First-principles data

[r²SCAN+rVV10] (2×2)-O_hcp/Ru(0001) at θ_O = 0.25, Si atom (in C2H6ClSi; bonded to 2 C and Cl, and to O of the surface) of reacted SiMe2Cl2 (split into C2H6ClSi (on O and Ru) and Cl (on Ru)), θ = 0.99 nm⁻² (remark: other products may be lower): d(Si–C) = 1.84 Å, d(Si–Cl) = 2.14 Å, distance from adsorbate Si to the bonded surface O atom = 1.62 Å, height above the topmost non-hydrogen atom of the adsorbate-free surface = 1.9 Å
[r²SCAN+rVV10] hydroxyl-terminated α-Al2O3(0001) at a bridging OH coverage of 15.3 nm⁻², Si atom (in C3H7Cl2Si; bonded to C and 2 Cl, and to O of the surface) of the adsorbed product of the step O-H* + Si(nPr)Cl3 → O-Si(nPr)Cl2* + HCl, θ = 0.73 nm⁻² (remark: the product may have lower forms): d(Si–C) = 1.86 Å, shortest Si–Cl bond length = 2.10 Å, d_max(Si–Cl) = 2.11 Å, distance from adsorbate Si to the bonded surface O atom = 1.61 Å, height above the topmost non-hydrogen atom of the adsorbate-free surface = 1.8 Å
[r²SCAN+rVV10] (111) surface of iridium with 25% of its fcc hollows occupied by oxygen in a 2×2 superstructure, Si atom (in CH3Cl2Si; bonded to C and 2 Cl, and to O of the surface) of reacted SiMeCl3 (split into CH3Cl2Si (on Ir and O) and Cl (on Ir)), θ = 0.98 nm⁻² (remark: other products may be lower): d(Si–C) = 1.84 Å, shortest Si–Cl bond length = 2.04 Å, d_max(Si–Cl) = 2.16 Å, distance from adsorbate Si to the bonded surface O atom = 1.58 Å, height above the topmost non-hydrogen atom of the adsorbate-free surface = 2.0 Å
[r²SCAN+rVV10] H-terminated 4H-SiC(0001) (one H per surface Si), surface Si atom (bonded to 3 C, and to F of the adsorbate; 0.1 Å below the adsorbate-free surface's top heavy atom) beside reacted XeF2 (split into Xe (with no bond to the surface), HF (with H from the slab, with no bond to the surface) and F (on Si)), θ = 1.02 nm⁻² (remark: other products may be lower): d(Si–C) = 1.86 Å, Si–F(ads) bond length = 1.62 Å